Calculated properties

[RPBE//rev-vdW-DF2] reaction Co(iPr-amd)* + H* → Co* + HiPr-amd* on Al/Co-terminated CoAl(110), HiPr-amd: N,N'-diisopropylacetamidine, iPr-amd: N,N'-diisopropylacetamidinate (remark: the program warned about an electronic state; may include the slab's own magnetism; the saddle is only one stage's, and another may be higher; DFT didn't follow the whole path): activation energy Ea (reference: reactants adsorbed separately) = 1.22 eV
[HSE06 (relaxed in HSE06)] interstitial molecular N2 in amorphous indium zinc oxide (In:Zn = 1:1), at a site beside a void where it rests at charge 0 as an N2 molecule, with N bonded to Zn at 2.37 Å, and N bonded to Zn at 2.17 Å, Zn at 2.36 Å, Fermi level at the conduction band minimum, against N2 gas (remark: a learned potential made the glass; not checked against measurements; without dispersion; one site in one model): defect formation energy, q = 0 = 2.65 eV
[rev-vdW-DF2] CO-precovered Rh(111) (9.9 CO per nm²) with adsorbed H2, periodic surface cell of 1.01 square nanometres: nearest-neighbour H_ads–Rh_surf distance = 1.77 angstrom, d(H–H) in the adsorbate = 0.85 angstrom
[RPBE//r²SCAN+rVV10] amorphous SiO2 surface bearing 4.1 OH per square nanometer, etch step (*O)3SiF + CF4(g) → (*O)2SiF2 + *OCF3 (CF4 breaking the Si-O back bond), Si center, neighbors before reaction F (1.56 Å), O (1.61 Å), O (1.62 Å) and O (1.63 Å), scission of the 1.63 Å bond, 1.45 nm² cell (remark: not checked against measurements; one patch of a glass that a learned potential made; one site of one small amorphous model; the surface is metastable, as it has a lower form): energy change on adsorption of the intact reactant (negative if bound) = 0.05 eV, energy of the product state with respect to the non-interacting reactants = -1.09 eV
[transition-state theory on r²SCAN+rVV10] Ge(100)-(2×1) with H-Ge-Ge-H surface dimers (one H per dimer atom), reaction Ge-H* + Ge2H6 → Ge-GeH2(GeH3)* + H2, surface cell area 1.28 nm², p = 10 Pa (remark: not checked against measurements): lg(A/s⁻¹), desorption of the gaseous product, T = 250 °C = 11.0, log10 k_des (k_des in s⁻¹) for the gaseous product at 250 °C = 11.7
[ωB97M-V//ωB97X-D3(BJ)] gas-phase dissociation ZrCpCl⁺ → ZrCl + Cp⁺ (remark: not checked against measurements; a ground state's spin is unsure): dissociation energy (T = 0 K) = 7.09 eV
[r²SCAN] aluminum impurity at the CSL Σ3 (112)[1-10] symmetric tilt boundary in face-centred cubic iridium, areal solute density 1/0.72 nm⁻² (remark: this method missed its lab check): E_seg at the most favorable segregation site, relative to a substitutional site in bulk Ir (negative if bound) = -0.08 eV
[r²SCAN] Al3Sc (Pm-3m), tungsten-for-scandium substitution (W(Sc)): partial charge on tungsten from Bader analysis = -2.49 e, atomic magnetic moment of tungsten = 0.0 μ_B, defect relaxation volume = -11.2 Å3, minimum W-Al distance = 2.83 angstrom
[optB88-vdW//rev-vdW-DF2] CH3CH2CH2CH adsorbed on C49 TiSi2(021) with Si termination (a < c < b setting) (remark: the same calculation in rev-vdW-DF2 missed its lab check): reaction energy of formation from gaseous CH4 and gaseous H2 = 2.33 eV
[ωB97M-V//PBE0-D3(BJ)] gaseous Fe(Me-amd)2, Me-amd: N,N'-dimethylacetamidinato (remark: a ground state's spin is unsure): spin multiplicity of the ground state = 5
[ωB97X-D3(BJ)] activated complex in the gas-phase reaction between CH3CH2SH and Si(OCH3)(OSiH3)3 yielding Si(OH)(OSiH3)3 and CH3CH2SCH3, singlet path; second reactant: a molecular model of a methoxy group; surface modeled: silica: imaginary frequency ν‡ (absolute value) = 736 cm^-1, Hirshfeld charge of the first reactant fragment = -0.13 e
[RPBE] the (31-43) twin boundary in hcp Hf (remark: not checked against measurements; may depend on the cell's size; the boundary is a wide layer): work of separation into two free surfaces = 2.71 J/m^2
[r²SCAN] coincidence interface of B20 CoSi(001) with bcc Ta(110), 6:15 surface unit cells, twist angle 1°, in-plane strain in Ta of 2.7% and -3.2% (remark: an idealized interface; the interface was relaxed in a higher electronic state): shortest Co-Ta distance across the interface = 2.35 angstrom, shortest Si-Ta distance across the interface = 2.47 angstrom
[PBE0-D3(BJ)//ωB97X-D3(BJ)] the gas-phase reaction HfCp2Cl2 + SiF(OH)(OSiH3)2 → Hf(OSiF(OSiH3)2)Cp2Cl + HCl, second reactant: a molecular model of a silanol beside a fluoride; surface modeled: silica (remark: not checked against measurements; the saddle lies below the separated products): enthalpy of activation at 298 K (singlet pathway, from separated reactants) = -4.8 kJ/mol
[GGA-PBEsol] tetragonal (P42/nmc) HfO2 with uncompensated vacancies on 1.56% of the O sites, clamped to the polar phase's (111) plane at 0% biaxial strain, in its own lowest orientation, Hf32O63 cell (remark: not checked against measurements): shortest pseudocubic lattice parameter = 5.039 angstrom, intermediate axis length of the pseudocubic unit cell = 5.040 angstrom, longest pseudocubic lattice parameter = 5.172 angstrom
[rev-vdW-DF2] elementary step Al(CH3O)(CH3)* + * → Al(CH3O)* + CH3* on Al-terminated Al3Ta(110) (remark: this method missed its lab check): forward barrier Ea,fwd, referenced to the adsorbed reactant = 1.00 eV
[rev-vdW-DF2] atomic Ni adsorbed on Ni(111): net Bader charge of the adsorbate = 0.08 e, adsorption-induced work function shift Δφ for a surface area of 0.85 nm² per adsorbate = -0.45 eV, highest-frequency harmonic mode of the adsorbate = 220 cm^-1
[r²SCAN] Cu (Fm-3m), vacancy-trapped iodine, I coordinated by 12 Cu: minimum I-Cu distance = 2.67 angstrom, off-center displacement of I from the vacancy at the nearest ideal Cu site = 0.00 angstrom
[ωB97X-D3(BJ)] gaseous Al(OSi(OSiH3)3)(CH3CH(CH3)O)(CH3): electric dipole magnitude = 3.42 D
[HSE06 at r²SCAN's lattice] monoclinic HfO2 (P21/c), N on O's site next to Sn on Hf's site, charge +4, at a 3-fold site of O, C1 symmetry, local vibrational mode: the 2nd highest of 2, an asymmetric O-N-O stretch (remark: its lab check passed, but had no case like this): harmonic vibrational frequency = 1019 cm^-1
[r²SCAN-D4//ωB97X-D3(BJ)] the gas-phase ion-pair formation e⁻ + Ir(C2H4)2 → Ir(C2H4)⁻ + C2H4⁺ + e⁻ (remark: not checked against measurements; a ground state's spin is unsure): 0 K thermochemical limit for the reaction = 11.87 eV
[HSE06 on r²SCAN+rVV10 geometries] wurtzite GaN with 50% Sc on the cation sublattice, 0 GPa, one Ga24Sc24N48 quasirandom supercell, spatially uniform +P to −P switching through P6_3/mmc: computed band-gap energy (at the transition state) = 2.55 eV
[transition-state theory on optB88-vdW//r²SCAN+rVV10 (no better than guessing on published processes)] bare Cu(111) vs. methylated a-SiO2 as a SiOCH model (2.8 nm⁻² Si-CH3, 1.4 nm⁻² OH), initial uptake of Si2Cl6 after the inhibitor butanethiol (100 Pa; a layer with a one-molecule gap in each cell wherever it stays), p_precursor = 10 Pa (remark: r2SCAN+rVV10 missed its lab check on sticking probabilities; first steps on ideal surfaces, not a film's selectivity; one patch of a glass that a learned potential made; the limits are for a further step that takes 1 s or no time; the slab may have a lower form; this approach missed its lab check on selectivity): log10 uptake-rate ratio, Cu(111) over SiOCH, at 250 °C (lower bound) = -10.6, upper bound on log10 of the uptake-rate ratio, Cu(111) to SiOCH, at 250 °C = -4.1
[transition-state theory on optB88-vdW//r²SCAN+rVV10 (no better than guessing on published processes)] Ru(0001), with a quarter layer of O in hcp hollows (2×2) versus amorphous HfO2 with 6.7 OH per nm², initial uptake of tetrakis(dimethylamido)hafnium with no inhibitor, p_precursor = 10 Pa (remark: r2SCAN+rVV10 missed its lab check on sticking probabilities; first steps on ideal surfaces, not a film's selectivity; one patch of a glass that a learned potential made; this approach missed its lab check on selectivity; uptake on O-covered Ru may be too high): log10 of the uptake rate on O-covered Ru over that on HfO2 (150 °C) = 0.0, log10 of the uptake rate on O-covered Ru over that on HfO2 (250 °C) = 0.0, log10 of the uptake rate on O-covered Ru over that on HfO2 (350 °C) = 0.0